DFT results

Calculations on LaSeO3F in P2_1/m, #11 with DFT-HSE06 yield a volume of 19.6 Å³ per atom.

Calculations on ordered Zr0.75Ti0.25O2 in P-43m, #215 with DFT-r2SCAN yield a formation energy of -3.63 eV per atom.

Calculations on ordered Hg0.5Zn0.5S0.5Te0.5 in R3m, #160 with Stillinger-Weber (force field) yield an elastic constant C44 of 21.03 GPa, a Poisson's ratio (Hill average) of 0.348, a longitudinal speed of sound in a polycrystal of 3.865 km/s, a transverse speed of sound in a polycrystal of 1.866 km/s and an elastic Debye temperature of 209.9 K.

Calculations on titanium orthosilicate in I4_1md, #109 with DFT-r2SCAN yield a volume of 9.1 Å³ per atom.